Within r²SCAN+rVV10, CuRh₃Al₄ (Im3̄m, No. 229) (remark: doubtful: it includes the strain energy of another functional's geometry) is found to have an energy of mixing from RhAl and CuAl in the Pm-3m structure of 5.820 meV/atom.